Q: What does r2SCAN give for AgS2 (Pa-3)?
A: The density of states within about 0.4 eV of the Fermi level is 0.460 states/eV per atom.

Q: What does HSE06 give for Y substituting for Sr in BaSr2Ca3 (P4/mmm) (1 in 8)?
A: The density of states within about 0.4 eV of the Fermi level is 1.246 states/eV per atom.

Task: estimate the r2SCAN result for a neutral vacant Cs site (Va$_{Cs}$) in cesium nickel fluoride (CsNi$_{2}$F$_{6}$) (I4$_{1}$/amd, #141) (36-atom cell).
Answer: density of states within about 0.4 eV of the Fermi level 0.250 states/eV per atom, spin polarisation near the Fermi level 52.24 %, net spin moment of the cell 11 μB and largest spin moment on one atom 1.304 μB

Q: What does vdW-DF2 give for the Sr-Mg-Sn compound SrMg$_{6}$Sn$_{2}$ (P4/mmm, #123) (remark: doubtful)?
A: The density of states within about 0.4 eV of the Fermi level is 0.374 states/eV per atom.

Task: estimate the AM05 result for Se substituting for As in Cu3AsS4 (I-42m) (1 in 4).
Answer: density of states within about 0.4 eV of the Fermi level 0.312 states/eV per atom

Task: estimate the HISS result for Ti incorporated on the vanadium sublattice (Ti$_{V}$) (site 1 of 2) in Ta-V-Mo compound TaV$_{3}$Mo$_{4}$ (Pmmm, #47) (1 in 12).
Answer: density of states within about 0.4 eV of the Fermi level 0.719 states/eV per atom

Task: estimate the rVV10 result for a neutral vacant Te site (Va$_{Te}$) (6-fold site) in tantalum telluride (TaTe$_{5}$) (Cmcm, #63) (36-atom cell).
Answer: density of states within about 0.4 eV of the Fermi level 0.504 states/eV per atom

Q: What does PBEsol give for Pb incorporated on the Ir sublattice (Pb$_{Ir}$) in hafnium zirconium iridium nitride (Hf$_{2}$ZrIrN) (Cmcm, #63) (1 in 6)?
A: The density of states within about 0.4 eV of the Fermi level is 0.571 states/eV per atom.